First-principles data

binary-encounter-Bethe (BEB) theory on Hartree-Fock orbitals with an ωB97M-V threshold gives gaseous HfI(NMe2)2 (name: bis(dimethylamido)iodohafnium) (remark: not checked against measurements; Hartree-Fock's electronic state may differ from DFT's) a peak total electron-impact ionization cross section of 25.1 Å² and an electron energy at the peak of the ionization cross section of 68 eV.

r2SCAN predicts that P substituting for Al at the Σ5 (210)[001] symmetric tilt grain boundary in L12 Al3Sc (substituting on the most compressed Al site, one solute atom per 1.12 nm²) (remark: not checked against measurements) has a segregation energy from a substitutional site in bulk Al3Sc (negative if bound) of 0.03 eV.